First-principles data

Task: estimate the LDA result for MgCdZn4Te6 [P3m1].
Answer: calculated minimum direct band gap 0.759 eV

Q: What does LDA give for CsKRb2Br4F4 [Amm2]?
A: The V/N is 25.1 Å^3/atom.

Q: What does HSE06 give for Ba2 H4 Pd1 [I4/mmm, no. 139]?
A: The calculated minimum direct band gap is 2.356 eV.

Q: What does SevenNet-l3i5 (machine-learned potential) give for Co4 Mo1 Zr1 [F-43m, no. 216]?
A: The V/N is 12.9 Å^3/atom.